{"compound": "In2AlPAs2", "space_group": "Imm2", "system": "[010]–[001] shear strain: +4.5%", "method": "rev-vdW-DF2", "strain-induced change in total energy [meV atom⁻¹]": 6.729, "shear stress σs [GPa]": 1.820}
{"compound": "Hg4TeSe3", "space_group": "P-43m", "system": "+1% biaxial strain parallel to (001)", "method": "PBE", "strain-induced change in total energy [meV atom⁻¹]": 0.603, "average in-plane stress (tensile positive) [GPa]": 0.316}
{"compound": "Cd6S3Se2Te", "space_group": "Cm", "system": "ε_[001] = -0.5%, uniaxial", "method": "PET-OMat-S (machine-learned potential)", "strain-induced change in total energy [meV atom⁻¹]": 0.090, "uniaxial stress (tension positive) [GPa]": -0.198}
{"compound": "Ta2O5", "space_group": "Cm", "system": "[001]–[010] shear strain: +1.5%", "method": "MACE-MPA-0 (machine-learned potential)", "strain-induced change in total energy [meV atom⁻¹]": 0.457, "shear stress σs [GPa]": 0.747}